| Compound | Space group | System | Method | Remark | Result |
|---|---|---|---|---|---|
| rhombohedral sodium hexafluorobismuthate | R-3 | - | DFT-PBEsol | doubtful: it relaxed to a cell whose proportions differ from the given one's by over 8% | calculated widest DOS gap near the Fermi level EF 5.100 eV; calculated energy gap between occupied and unoccupied states 3.200 eV |
| Ag2TeI6 | - | sheet | EV93 | - | calculated widest DOS gap near the Fermi level EF 1.658 eV; calculated energy gap between occupied and unoccupied states 1.658 eV |
| orthorhombic Cu2CaO4 | Pmna | P_O (site 1 of 2), 1/16 substitution | HSE12s | - | calculated widest DOS gap near the Fermi level EF 2.509 eV; calculated energy gap between occupied and unoccupied states 2.509 eV; total spin moment per cell 1 Bohr magnetons; maximum site-projected spin moment 0.812 Bohr magnetons |
| In4AlP2As3 | P1 | neutral In vacancy (site 2 of 4), 30-atom cell | HISS | doubtful: the moment doesn't fit the electron count, so bands are partly filled on this k-mesh | calculated widest DOS gap near the Fermi level EF 0.387 eV; calculated energy gap between occupied and unoccupied states 0.000 eV; total spin moment per cell 2 Bohr magnetons; maximum site-projected spin moment 0.465 Bohr magnetons |
| orthorhombic PbNa2I4 | Cmmm | - | GW (G₀W₀@r2SCAN) | - | calculated widest DOS gap near the Fermi level EF 4.227 eV; calculated energy gap between occupied and unoccupied states 4.227 eV |
| orthorhombic BiAuKRb | Ama2 | - | r2SCAN+D4 | - | calculated widest DOS gap near the Fermi level EF 1.213 eV; calculated energy gap between occupied and unoccupied states 1.213 eV |
| Pb3SSeTe | P3m1 | - | N12-SX | - | calculated widest DOS gap near the Fermi level EF 1.062 eV; calculated energy gap between occupied and unoccupied states 1.062 eV |
| NaFeSO4F | P-1 | H substituting for O (site 4 of 4), 1 in 16 | HISS | doubtful | calculated widest DOS gap near the Fermi level EF 3.257 eV |
| orthorhombic Ga2Ca2O5 | Ima2 | P_Ga (6-fold site), 1/8 substitution | M05-2X | - | calculated widest DOS gap near the Fermi level EF 5.611 eV; calculated energy gap between occupied and unoccupied states 5.611 eV |
| orthorhombic lanthanum tantalate | Cmc2_1 | Pd_Ta, with 12.5% palladium | DFT-HSE06 | doubtful: the cells may be in different spin or electronic states, so their differences needn't come from the stated change | calculated widest DOS gap near the Fermi level EF 2.048 eV; calculated energy gap between occupied and unoccupied states 2.048 eV; maximum site-projected spin moment 0.731 Bohr magnetons |
| beta-iron(II) sulfate | - | - | DFT-PBEsol | doubtful | calculated widest DOS gap near the Fermi level EF 0.481 eV |
| monoclinic Al2Cu2S3Te | C2 | As_Te, 1/4 substitution | DFT-HSE06 | - | calculated widest DOS gap near the Fermi level EF 1.569 eV; calculated energy gap between occupied and unoccupied states 0.629 eV; total spin moment per cell 1 Bohr magnetons; maximum site-projected spin moment 0.224 Bohr magnetons |